Computed values

- LiCsGeP2 (C2/m): r2SCAN+rVV10 mean Bader charge (Cs) 0.75 e, mean Bader charge (Li) 0.86 e, mean Bader charge (Ge) 0.66 e, mean Bader charge (P) -1.14 e
- LuN (Fm-3m): r²SCAN mean Bader basin volume (Lu) 12.1 Å³, mean Bader basin volume (N) 14.5 Å³